crystal & symmetry & theory & result \\
\hline
Ge4 La2 Mn1 Zn3 & P$\bar{4}$m2 & r2SCAN & number of electrons in occupied 5d states per La atom 2.3; centre of gravity of the occupied La 5d states with respect to the Fermi energy -3.22 eV; number of electrons in occupied 4f states per La atom 0.2; centre of gravity of the occupied La 4f states with respect to the Fermi energy -1.96 eV; number of electrons in occupied 3d states per Mn atom 5.6; centre of gravity of the occupied Mn 3d states with respect to the Fermi energy -3.38 eV \\
Cd1 Eu1 Mg1 & P$\bar{6}$2m & r2SCAN & average Bader volume per Eu atom 24.8 Å^3; average Bader volume per Mg atom 13.7 Å^3; average Bader volume per Cd atom 46.0 Å^3 \\
B2 C1 Co2 N1 Y2 & P4mm & r2SCAN & average volume per atom 11.6 A^3/atom \\
Ag2 Hg1 Se2 Sn1 Te2 & C2 & r²SCAN+rVV10 & electron effective mass 0.08 m_0 \\